Task: estimate the r2SCAN result for an O atom (bonded to 3 Ga and 1 Zn; 2.91 Å from the defect) at an O vacancy (charge 0; the missing O was bonded to 1 Ga and 3 Zn; nearest metals Zn at 1.6 Å, Zn at 1.6 Å, Zn at 1.9 Å, Ga at 2.2 Å and Ga at 3.2 Å) in amorphous Ga-Zn-O with Ga:Zn = 1:1 (remark: not checked against measurements; a learned potential made the glass; with the core hole its sign may differ).
Answer: O 1s binding energy shift in the initial-state approximation, relative to the O mean in the pristine film -0.03 eV and O 1s binding energy shift in the initial-state approximation, relative to the same atom without the defect 0.12 eV

Task: estimate the r2SCAN result for an O atom (bonded to 1 In and 2 Ga; 3.03 Å from the defect) at an O vacancy (charge 0; the missing O was bonded to 3 Ga; nearest metals Ga at 1.4 Å, Ga at 1.7 Å, Ga at 2.4 Å, Ga at 3.5 Å and In at 3.6 Å) in amorphous oxide with a metal composition of In:Ga:Zn = 1:4:1 (remark: not checked against measurements; a learned potential made the glass; with the core hole its sign may differ).
Answer: O 1s binding energy shift in the initial-state approximation, relative to the O mean in the pristine film -0.05 eV and O 1s binding energy shift in the initial-state approximation, relative to the same atom without the defect -0.26 eV

Q: What does r2SCAN give for an O atom (bonded to 2 In and 1 Ga; 2.95 Å from the defect) at an O vacancy holding two H (charge +2; as one H on metal and a hydroxyl; the missing O was bonded to 1 In and 2 Ga; nearest metals Ga at 1.9 Å, In at 2.1 Å, Ga at 2.5 Å, In at 3.1 Å and Ga at 3.5 Å) in amorphous oxide with a metal composition of In:Ga:Zn = 2:3:1 (remark: not checked against measurements; a learned potential made the glass; without the cell's charged background, about 0.2 eV higher per unit of positive charge; with the core hole its sign may differ)?
A: The O 1s binding energy shift in the initial-state approximation, relative to the O mean in the pristine film is 0.22 eV and the O 1s binding energy shift in the initial-state approximation, relative to the same atom without the defect is 0.64 eV.

Q: What does r2SCAN give for an O atom (bonded to 2 Ga and 1 Zn; 2.67 Å from the defect) at an O vacancy (charge 0; the missing O was bonded to 2 Ga and 1 Zn; nearest metals Ga at 1.6 Å, Ga at 1.6 Å, Zn at 2.3 Å, Ga at 2.9 Å and Ga at 3.2 Å) in amorphous Ga-Zn-O with Ga:Zn = 5:1 (remark: not checked against measurements; a learned potential made the glass; with the core hole its sign may differ)?
A: The O 1s binding energy shift in the initial-state approximation, relative to the O mean in the pristine film is 0.07 eV and the O 1s binding energy shift in the initial-state approximation, relative to the same atom without the defect is -0.03 eV.

Q: What does r2SCAN give for an O atom (bonded to 2 In and 2 Zn; to 3 In and 1 Zn without the defect; 1.59 Å from the defect) at an O vacancy with one H 3.7 Å away (charge +1; as H on metal; the missing O was bonded to 3 In and 1 Zn; the metals nearest to the vacant site are Zn at 1.6 Å, In at 2.1 Å, In at 2.6 Å, Zn at 3.0 Å and In at 3.0 Å) in amorphous oxide with a metal composition of In:Ga:Zn = 5:1:3 (remark: not checked against measurements; a learned potential made the glass; without the cell's charged background, about 0.2 eV higher per unit of positive charge; with the core hole its sign may differ)?
A: The O 1s binding energy shift in the initial-state approximation, relative to the O mean in the pristine film is -0.25 eV and the O 1s binding energy shift in the initial-state approximation, relative to the same atom without the defect is 0.05 eV.

Task: estimate the r2SCAN result for an O atom (bonded to 3 In; to 4 In without the defect; 2.48 Å from the defect) at interstitial H (charge -1; as H on metal; nearest metals In at 1.9 Å, In at 2.1 Å, Ga at 2.3 Å, Ga at 2.6 Å and In at 2.8 Å) in amorphous In-Ga-Zn oxide (In:Ga:Zn = 10:1:1) (remark: not checked against measurements; a learned potential made the glass; usually not the lowest form at this charge; without the cell's charged background, about 0.2 eV higher per unit of positive charge; with the core hole its sign may differ).
Answer: O 1s binding energy shift in the initial-state approximation, relative to the O mean in the pristine film -0.11 eV and O 1s binding energy shift in the initial-state approximation, relative to the same atom without the defect -0.44 eV

Q: What does r2SCAN give for an O vacancy holding two H (charge 0) in amorphous In-Ga-O with In:Ga = 1:1 (remark: not checked against measurements; a learned potential made the glass; with the core hole its sign may differ; some sites include a lasting rearrangement of the glass)?
A: The ΔBE(O 1s) (initial state, with defect minus without for the same atoms, mean over O at r ≤ 4 Å from the defect, 8-site average) is -0.01 eV, the initial-state O 1s binding energy shift (averaged over O atoms within 4 Å of the defect, relative to the same atoms in the defect-free structure, minimum of 8 sites) is -0.11 eV, the initial-state O 1s binding energy shift (averaged over O atoms within 4 Å of the defect, relative to the same atoms in the defect-free structure, maximum of 8 sites) is 0.03 eV and the initial-state O 1s ΔBE scatter (1σ) among 8 sites, each averaged over O within 4 Å of the defect, relative to the same atoms without the defect is 0.05 eV.

Task: estimate the r2SCAN result for an O atom (bonded to 2 Ga and 1 Zn; 2.80 Å from the defect) at interstitial H (charge -1; as H on metal; nearest metals Ga at 1.6 Å, Ga at 2.5 Å, Ga at 2.9 Å, Ga at 3.0 Å and Ga at 3.2 Å) in amorphous Ga-Zn-O with Ga:Zn = 2:1 (remark: not checked against measurements; a learned potential made the glass; usually not the lowest form at this charge; without the cell's charged background, about 0.2 eV higher per unit of positive charge; with the core hole its sign may differ).
Answer: O 1s binding energy shift in the initial-state approximation, relative to the O mean in the pristine film -0.15 eV and O 1s binding energy shift in the initial-state approximation, relative to the same atom without the defect 0.01 eV

Q: What does r2SCAN give for an O atom (bonded to 1 In and 2 Ga; 2.22 Å from the defect) at interstitial H (charge -1; as H on metal; nearest metals In at 1.8 Å, In at 2.0 Å, Ga at 2.4 Å, Ga at 3.3 Å and Ga at 3.6 Å) in amorphous In-Ga oxide (In:Ga = 2:1) (remark: not checked against measurements; a learned potential made the glass; usually not the lowest form at this charge; without the cell's charged background, about 0.2 eV higher per unit of positive charge; with the core hole its sign may differ)?
A: The O 1s binding energy shift in the initial-state approximation, relative to the O mean in the pristine film is 0.10 eV and the O 1s binding energy shift in the initial-state approximation, relative to the same atom without the defect is -0.24 eV.

Q: What does r2SCAN give for an O atom (bonded to 1 In, 1 Ga and 2 Zn; 3.08 Å from the defect) at interstitial H (charge +1; as a hydroxyl; nearest metals In at 2.3 Å, In at 2.5 Å, In at 2.6 Å, Zn at 2.7 Å and In at 2.8 Å) in amorphous In-Ga-Zn oxide (In:Ga:Zn = 3:2:1) (remark: not checked against measurements; a learned potential made the glass; without the cell's charged background, about 0.2 eV higher per unit of positive charge; with the core hole its sign may differ)?
A: The O 1s binding energy shift in the initial-state approximation, relative to the O mean in the pristine film is 0.37 eV and the O 1s binding energy shift in the initial-state approximation, relative to the same atom without the defect is 0.27 eV.

Task: estimate the r2SCAN result for an O atom (bonded to 4 Ga; 3.01 Å from the defect) at interstitial H (charge +1; as a hydroxyl; nearest metals Ga at 2.5 Å, Ga at 2.5 Å, Ga at 2.6 Å, Ga at 2.8 Å and Ga at 2.8 Å) in Ga$_{2}$O$_{3}$ in the amorphous phase (remark: not checked against measurements; a learned potential made the glass; without the cell's charged background, about 0.2 eV higher per unit of positive charge; with the core hole its sign may differ).
Answer: O 1s binding energy shift in the initial-state approximation, relative to the O mean in the pristine film 0.52 eV and O 1s binding energy shift in the initial-state approximation, relative to the same atom without the defect 0.04 eV

Task: estimate the r2SCAN result for an O atom (bonded to 1 In and 1 Ga; 2.88 Å from the defect) at interstitial H (charge -1; as H on metal; nearest metals Ga at 1.6 Å, In at 1.9 Å, Ga at 2.9 Å, Ga at 3.3 Å and In at 3.6 Å) in amorphous In-Ga-O with In:Ga = 1:2 (remark: not checked against measurements; a learned potential made the glass; usually not the lowest form at this charge; without the cell's charged background, about 0.2 eV higher per unit of positive charge; with the core hole its sign may differ).
Answer: O 1s binding energy shift in the initial-state approximation, relative to the O mean in the pristine film -0.89 eV and O 1s binding energy shift in the initial-state approximation, relative to the same atom without the defect 0.07 eV

Q: What does r2SCAN give for an O atom (bonded to 3 Ga; 3.38 Å from the defect) at an O vacancy (charge 0; the missing O was bonded to 4 Ga; nearest metals Ga at 1.5 Å, Ga at 2.0 Å, Ga at 2.3 Å, Ga at 2.4 Å and Ga at 3.3 Å) in amorphous In-Ga-O with In:Ga = 1:5 (remark: not checked against measurements; a learned potential made the glass; with the core hole its sign may differ)?
A: The O 1s binding energy shift in the initial-state approximation, relative to the O mean in the pristine film is 0.19 eV and the O 1s binding energy shift in the initial-state approximation, relative to the same atom without the defect is -0.36 eV.

Q: What does r2SCAN give for an O atom (bonded to 3 In and 1 Zn; 3.75 Å from the defect) at an O vacancy (charge 0; the missing O was bonded to 3 In and 1 Zn; nearest metals In at 2.0 Å, In at 2.2 Å, In at 2.5 Å, Zn at 3.3 Å and In at 3.5 Å) in amorphous In-Zn-O with In:Zn = 5:1 (remark: not checked against measurements; a learned potential made the glass; it may ionize in a larger cell; with the core hole its sign may differ)?
A: The O 1s binding energy shift in the initial-state approximation, relative to the O mean in the pristine film is -0.20 eV and the O 1s binding energy shift in the initial-state approximation, relative to the same atom without the defect is -0.07 eV.

Task: estimate the r2SCAN result for an O atom (bonded to 3 In and 1 Zn; 3.75 Å from the defect) at interstitial H (charge -1; as a hydroxyl; nearest metals In at 2.4 Å, In at 2.7 Å, In at 2.7 Å, In at 2.8 Å and Zn at 2.8 Å) in amorphous In-Zn oxide (In:Zn = 2:1) (remark: not checked against measurements; a learned potential made the glass; the structure isn't a minimum in HSE06; it may ionize in a larger cell; metals trap two of the electrons, and in HSE06 such forms are almost never as stable as charge +1; without the cell's charged background, about 0.2 eV higher per unit of positive charge; with the core hole its sign may differ).
Answer: O 1s binding energy shift in the initial-state approximation, relative to the O mean in the pristine film -0.08 eV and O 1s binding energy shift in the initial-state approximation, relative to the same atom without the defect -0.09 eV

Task: estimate the r2SCAN result for an O atom (bonded to 4 Zn; 3.75 Å from the defect) at an O vacancy with one H 2.5 Å away (charge -1; as H on metal; the missing O was bonded to 1 Ga and 3 Zn; the metals nearest to the vacant site are Ga at 1.6 Å, Zn at 1.6 Å, Zn at 1.7 Å, Zn at 2.5 Å and Ga at 3.2 Å) in amorphous Ga-Zn-O with Ga:Zn = 1:5 (remark: not checked against measurements; a learned potential made the glass; metals trap two of the electrons, and in HSE06 such forms are almost never as stable as charge +1; without the cell's charged background, about 0.2 eV higher per unit of positive charge; with the core hole its sign may differ).
Answer: O 1s binding energy shift in the initial-state approximation, relative to the O mean in the pristine film -0.48 eV and O 1s binding energy shift in the initial-state approximation, relative to the same atom without the defect 0.01 eV